DFT results

At the r2SCAN level, neutral v_W (next to 4 Mo and 4 W) in W2Mo in Cmmm (24-atom cell) shows an average outward breathing displacement of the defect's nearest neighbours of -0.023 Å and a displacement d_max of the most displaced host atom of 0.025 Å.
According to r2SCAN, a neutral As-on-Al antisite in InAl2As2Sb in I-4m2 (54-atom cell) has an average outward breathing displacement of the defect's nearest neighbours of 0.110 Å and a displacement d_max of the most displaced host atom of 0.228 Å.
At the r2SCAN level, neutral Cd_S (next to 1 Be) in BeCd3S2Te2 in R3m (32-atom cell) (remark: doubtful: the result may have an error that comes from the set-up or the analysis) shows an average outward breathing displacement of the defect's nearest neighbours of 0.518 Å.
At the r2SCAN level, neutral Ti_V in TiVO3 in R32 (40-atom cell) (remark: not the ground state) shows an average outward breathing displacement of the defect's nearest neighbours of -0.028 Å and a displacement d_max of the most displaced host atom of 0.050 Å.